| Crystal | Space group | Functional | Remark | E_f [eV atom⁻¹] |
|---|---|---|---|---|
| RbMg3CdP3 | Pmm2 | DFT (LDA) | doubtful: it includes the strain energy of another functional's geometry | -0.55 |
| Ag2GeS2Te | Imm2 | DFT (LDA) | doubtful: it includes the strain energy of another functional's geometry | -0.13 |
| Ba3IrO6 | C2/m | mBEEF | doubtful: it includes the strain energy of another functional's geometry | -2.23 |
| VZnCd2Al3 | C2/m | DFT-r2SCAN | - | 0.00 |